Computed values

GGA-PBE predicts that trigonal RuCuNi (space group P3m1) has a formation energy of 0.17 eV atom⁻¹.
PBE+D3(BJ) gives trigonal BeGeP2 (space group P3m1) (remark: doubtful: it includes the strain energy of another functional's geometry) a formation energy of -0.20 eV atom⁻¹.
r2SCAN+rVV10 gives tetragonal LiTiO3 (space group P4mm) a formation energy of -2.47 eV atom⁻¹.
SCAN predicts that trigonal ordered ZnS0.5Te0.5 (space group P3m1) has a formation energy of -0.63 eV atom⁻¹.
PET-OMat-S (machine-learned potential) gives trigonal InGa2PSb2 (space group P3m1) a formation energy of -0.11 eV atom⁻¹.
PBE+D3(BJ) predicts that hexagonal ScNbN2I2 (space group P-6m2) has a formation energy of -0.60 eV atom⁻¹.
PW91 gives rhombohedral Pb2HfSnO6 (space group R3m) a formation energy of -2.08 eV atom⁻¹.
LAK gives trigonal GeBi2In2S7 (space group P-3m1) (remark: doubtful: it includes the strain energy of another functional's geometry) a formation energy of -0.49 eV atom⁻¹.